Calculated properties

DFT-PBE run on PdNi (Pmmn), (100) surface, 5.4 Å film finished: average nearest-neighbor distance ⟨d_NN⟩ = 2.481 Å, film thickness t from the outermost nuclear positions = 4.103 Å, minimum nearest-neighbour distance = 2.443 Å
DFT-PBEsol run on CdMnSeTe(11-20) surface (#160), 8.7 Å film (remark: not the ground state) finished: average nearest-neighbor distance ⟨d_NN⟩ = 2.561 Å, film thickness t from the outermost nuclear positions = 7.489 Å, minimum nearest-neighbour distance = 2.464 Å
DFT-PBEsol run on Rh (Fm-3m), (111) surface, 6.6 Å film finished: average nearest-neighbor distance ⟨d_NN⟩ = 2.630 Å, film thickness t from the outermost nuclear positions = 4.258 Å, minimum nearest-neighbour distance = 2.630 Å
DFT-PBE run on D023 HfAl3 (I4/mmm), (100) surface, 10.0 Å film finished: average nearest-neighbor distance ⟨d_NN⟩ = 2.832 Å, film thickness t from the outermost nuclear positions = 8.350 Å, minimum nearest-neighbour distance = 2.800 Å